Calculated properties

Crystal  Symmetry  System  Theory  Ionization potential [eV]
Ca3 Hf1 N6 Zr2(100) surface  C2/m, No. 12  14.1 Å thin film  HSEsol  3.85
Pb3 Se4 Sn1(100) surface  I4/mmm, No. 139  9.1 Å thin film  hybrid DFT (HSE06)  4.39
LiAlO2  I41/amd  (110) surface, 9.6 Å film  DFT-PBEsol  5.69
InSiTe3  P-31m  sheet, 3 layers  r2SCAN+D3(BJ)  5.38
As2 Si1  -  neutral vacant As site (site 3 of 4) in a sheet, supercell of 48 atoms  HISS  5.92
B2 O6 U1  -  atomically thin sheet  BEEF-vdW  8.29
Cd1 Ga1 N1 O1(110) surface  Pca2_1, No. 29  8.9 Å thin film  DFT (r2SCAN)  5.48
Cd1 In1 Sb1 Se1  -  thin (11-20)-oriented layer, ca. 9 Å thick, in the ordered crystal's own setting, outermost Sb sites occupied by Bi  DFT (r2SCAN)  4.99